Computed values

orthorhombic LaScO3 (Pnma) by a calculation of Ce³⁺'s light (r2SCAN+U ΔSCF and a learned potential's force constants) => bandwidth of each component of the Ce³⁺ emission doublet at 300 K 310 meV